Computed values

Within r2SCAN+rVV10, the barium silver scandium telluride BaAgScTe3 (Cmcm, #63) is found to have an atomic volume of 30.3 A^3/atom.

the copper indium tantalum sulfide Cu3In3Ta2S8 (C2, #5) was studied in r2SCAN, where its number of 3p electrons per sulfur atom in filled states equals 4.6 and its normalized first moment of the occupied S 3p projected density of states about the VBM equals -3.06 eV.

Within r2SCAN, the strontium cobalt phosphide SrCo5P3 (Cmcm, #63) is found to have an electric field gradient V_zz at Sr of 1.89 ×10²¹ V/m², an EFG asymmetry parameter η at the Sr site of 0.60, a magnitude of C_Q(Sr) of 14.0 MHz and a highest NQR transition frequency for Sr of 2.26 MHz.

Within r2SCAN, ScHfGa2 (Amm2) is found to have a DOS(E_F) of 0.61 per eV per atom.

C10H22CoN4O16P4 (P-1) was studied in r2SCAN+U+rVV10 shifted to the HSE06 gap, where its RI at 589 nm (vibration direction 36° from a) equals 1.58, its principal index of refraction at λ = 589 nm with vibration direction 30° from c equals 1.70 and its refractive index n at 47° from [010] (λ = 589 nm) equals 1.72.

Within HSE06, Sc8Te4Se3S (R-3m, #166) is found to have a computed fundamental gap including spin–orbit effects of 0.00 eV.

intermetallic Fe4Au (I4/m, #87) was studied in r2SCAN, where its interband part of Im ε(ω) at a photon energy of 3 eV equals 14 and its interband part of Im ε(ω) at a photon energy of 5 eV equals 5.2.

the yttrium chromium fluoride YCrF6 (C2/m, #12) was studied in r2SCAN+U+rVV10, where its electron effective mass in a direction tilted 2 degrees from the c axis equals 2.9 m₀, its electron mass in a direction 2° away from the perpendicular to the b–c plane equals 4.9 m₀ and its b-axis electron effective mass equals 6.8 m₀.